Simulation summary

Formula & Case & Method & Core-level Mg 2p3/2 binding-energy shift (relative to the substrate's own line) [eV] \\
\hline
MgO(100) (clean surface) & surface Mg atom (bonded to 5 O, and to N of the adsorbate; 0.1 Å above the adsorbate-free surface's top heavy atom; one of 2 alike) beside intact adsorbed N2H4, areal coverage of 0.71 per square nanometer & HSE06 ΔSCF on r2SCAN+rVV10 geometries & 0.67 \\